crystal; symmetry; case; functional; result; observed
orthorhombic Na2GeBr2Cl2; Cmmm; -; HSE06; computed lowest direct band-gap energy E_dir 3.882 eV; -
stannite-type Cu2HgGeS4; -; uniaxial [110] strain of -2.25%; PBE0; "computed lowest direct band-gap energy E_dir 1.918 eV; ΔE vs. the undeformed cell 2.908 meV atom⁻¹; uniaxial stress (+ tensile, − compressive) -2.040 GPa"; unstrained Cu2HgGeS4 (high-temperature orthorhombic, Pmn21): band gap 1.6 eV
monoclinic In3GaAlP5; Cm; -; DD-RSH-CAM; computed lowest direct band-gap energy E_dir 1.982 eV; -
monoclinic AlSCl; P21/m; -; rSCAN; computed lowest direct band-gap energy E_dir 4.604 eV; -
orthorhombic Au3TaSe2Te2; Cmm2; -; DD-RSH-CAM; computed lowest direct band-gap energy E_dir 2.219 eV; -
Sr2TeI2; P-3m1; -1% biaxial strain in the (0001) plane; B1WC; computed lowest direct band-gap energy E_dir 4.087 eV; -
monoclinic TlPS2Se2; C2; lattice parameters set to InPS2Se2 values; HSE06; computed lowest direct band-gap energy E_dir 1.725 eV; -
orthorhombic LaGeN2F; Cmcm; uniaxial [100] strain of -2.4%; HSE06; "computed lowest direct band-gap energy E_dir 2.647 eV; ΔE vs. the undeformed cell 3.598 meV atom⁻¹; uniaxial stress (+ tensile, − compressive) -3.068 GPa"; -
CsK2ScP2O8; P-3m1; -; HSE06; computed lowest direct band-gap energy E_dir 6.310 eV; -
orthorhombic InGa4As4Sb; Imm2; -; HSE06; computed lowest direct band-gap energy E_dir 0.698 eV; -
Cs2CaCl4; I4/mmm; -; PBE0; computed lowest direct band-gap energy E_dir 7.203 eV; -
orthorhombic AuNCO; Cmcm; -; HSE06+D3; computed lowest direct band-gap energy E_dir 2.434 eV; -